Simulation summary

WC run on CFe₂RuZn in P4/mmm, ε_[001] = +2.4%, uniaxial finished: density of states within about 0.2 eV of the Fermi level = 0.633 states/eV per atom, spin polarisation near the Fermi level = -57.21 %, largest spin moment on one atom = 1.760 μB, energy relative to the unstrained cell = 8.561 meV/atom, uniaxial stress, positive in tension = 10.28 GPa
PBEsol run on MgCu4Sn-type LaMgNi₄, (001) plane strained biaxially by -1.5% finished: density of states within about 0.2 eV of the Fermi level = 0.968 states/eV per atom, energy relative to the unstrained cell = 3.463 meV/atom, mean in-plane stress, positive in tension = -2.511 GPa
MS-PBEl run on TiNb2MoO6 in R3 finished: density of states within about 0.2 eV of the Fermi level = 0.200 states/eV per atom, spin polarisation near the Fermi level = 77.44 %, largest spin moment on one atom = 0.830 μB
LDA (VWN) run on S₃Se₃VZr₂ in R3 finished: density of states within about 0.2 eV of the Fermi level = 0.536 states/eV per atom, spin polarisation near the Fermi level = 89.38 %, largest spin moment on one atom = 1.009 μB
vdW-DF3-opt2 run on Ni3Cu3Ga2 in Pmmm finished: density of states within about 0.2 eV of the Fermi level = 0.357 states/eV per atom
PBEsol run on Bi₂SbTi in Cmc2₁, lattice parameters set to HfBi₂Sb values finished: density of states within about 0.2 eV of the Fermi level = 0.601 states/eV per atom, shear modulus (Hill average) = 29.90 GPa, Young's modulus (Hill average) = 75.64 GPa, Poisson's ratio (Hill average) = 0.265, longitudinal speed of sound in a polycrystal = 3.151 km/s, transverse speed of sound in a polycrystal = 1.782 km/s
r2SCAN+rVV10 run on MoNbPtS₆ in P3m1 finished: density of states within about 0.2 eV of the Fermi level = 0.349 states/eV per atom
TM run on Co₄In₃Mg in P4/mmm finished: density of states within about 0.2 eV of the Fermi level = 0.431 states/eV per atom